Calculated properties

Formula & Space group & Case & Theory & Remark & Result \\
\hline
trigonal KV$_{2}$Br$_{6}$ & P$\bar{3}$1m, no. 162 & - & SevenNet-0 (machine-learned potential) & - & shear modulus (VRH average) 5.65 GPa; aggregate Young's modulus Y (VRH) 15.11 GPa; C$_{11}$ 29.06 GPa; C$_{12}$ 14.66 GPa; C$_{13}$ 10.41 GPa; C$_{33}$ 16.92 GPa \\
monoclinic CrSeI & P2$_{1}$/m, no. 11 & selenium-site sulfur, 1 in 8 & SevenNet-l3i5 (machine-learned potential) & doubtful: it includes the strain energy of another functional's geometry & energy of substitution -0.21 eV \\
orthorhombic Na$_{2}$Te$_{2}$O$_{7}$ & Imma, no. 74 & oxygen-site nitrogen (3-fold site), 1 in 28 & optB88-vdW & - & total spin magnetic moment of the cell 1 μ_B; largest local spin magnetic moment μ$_{spin}$ 0.508 μ_B \\
cubic MgRh$_{2}$ & Fd$\bar{3}$m, no. 227 & magnesium-site lead, 6.25% Pb & r2SCAN & - & unit-cell parameter a 7.253 angstrom; average distance from the dopant site to its 16 nearest neighbors 3.075 angstrom; volume change per atom 0.594 % \\
W6PCl17 & Imm2 & neutral W vacancy (8-fold site), 24-atom cell & rVV10 & - & total spin magnetic moment of the cell 0.003 μ_B; largest local spin magnetic moment μ$_{spin}$ 0.119 μ_B \\
tetragonal TaW & P4/nmm, no. 129 & - & TM & - & DOS within ~0.4 eV of E$_{F}$ 0.744 states/eV per atom \\
In3Ga4As2Sb5 & P1 & neutral Sb vacancy (site 3 of 5), 28-atom cell, from the pure elements & TM & doubtful: it includes the strain energy of another functional's geometry & ΔE$_{f}$ 2.73 eV \\
Mg5ZnGa6 & Immm & (001) surface, 12.7 Å film & N12 & doubtful: it includes the strain energy of another functional's geometry & surface energy γ 0.86 J m-2 \\
cubic PdGeTe & P2$_{1}$3, no. 198 & neutral germanium-on-palladium antisite, 24-atom cell & OFR2 & - & DOS within ~0.4 eV of E$_{F}$ 0.351 states/eV per atom \\
monoclinic Hf$_{5}$C$_{4}$N & C2/m, no. 12 & (100) slab, 9.4 Å film & BEEF-vdW & - & theoretical energy gap 0.00 eV \\
orthorhombic ScNiCu & Cmcm, no. 63 & (100) slab, 7.9 Å film & r2SCAN & - & surface energy γ 1.78 J m-2 \\
ThFe2Ge2 & I4/mmm & (101) surface, 3.8 Å film & MACE-MPA-0 (machine-learned potential) & - & surface energy γ 1.36 J m-2 \\
Co2NiPd2Pt5Cu6 & P1 & - & PBEsol & - & DOS within ~0.4 eV of E$_{F}$ 0.960 states/eV per atom; spin polarization P close to the Fermi level -30.18 %; largest local spin magnetic moment μ$_{spin}$ 1.777 μ_B; energy relative to the composition-weighted average of Co$_{2}$Ni$_{3}$Pt$_{5}$Cu$_{6}$ and Co$_{2}$Pd$_{3}$Pt$_{5}$Cu$_{6}$ in their P1 forms 9.789 meV per atom \\
monoclinic Cd$_{2}$Al$_{8}$As$_{7}$PS$_{2}$ & Pm, no. 6 & - & MS0 & - & strong optical absorption onset E$_{onset}$ at 10 μm⁻¹ 3.410 eV; R(589 nm) 24.52 %; RI at 589 nm 2.962; Im(ñ) at 589 nm 0.000; RI at 193 nm 1.774; Im(ñ) at 193 nm 2.566 \\
rhombohedral MgI$_{2}$ & R$\bar{3}$m, no. 166 & free-standing 2D crystal, 3 layers & r2SCAN+rVV10 & - & electron effective mass 0.40 m0 \\
double perovskite MgLa$_{2}$HfO$_{6}$ & - & oxygen-site nitrogen (site 1 of 3), 1 in 24 & DD-r2SCANH & - & theoretical HOMO-LUMO gap 3.493 eV; total spin magnetic moment of the cell 1 μ_B; largest local spin magnetic moment μ$_{spin}$ 0.732 μ_B \\